Simulation summary

L12 Pt$_3$Sn (space group Pm$\bar{3}$m), at 12 GPa; SCAN; density of states within about 0.2 eV of the Fermi level 0.283 states/eV per atom; mean Fermi velocity 3.561 10⁵ m/s